Within r²SCAN+U+rVV10, Cs2RbMn2Cl7 in I4/mmm is found to have a mean electron mass of 1.90 electron masses.
Within r²SCAN, GdAgO2 in P63/mmc is found to have a mean electron mass of 0.66 electron masses.
Within r²SCAN+U, ZnNi₂AsO₆ in P1, triclinic is found to have a mean electron mass of 5.90 electron masses.
WMoSeS₃ in P6̄m2, hexagonal was studied in r²SCAN+rVV10, where its mean electron mass equals 0.67 electron masses.
Within r²SCAN, Cs₂ZrGe₃O₉ in P6₃/m, hexagonal is found to have a mean electron mass of 0.49 electron masses.
FrK₂VO₄ in I4̄2m, tetragonal was studied in r²SCAN+U, where its mean electron mass equals 1.90 electron masses.
CsSrPdF₆ in Imma, orthorhombic was studied in r²SCAN, where its mean electron mass equals 4.00 electron masses.
Within HSE06, CuTa2O6 in P42/mnm is found to have a mean electron mass of 1.30 electron masses.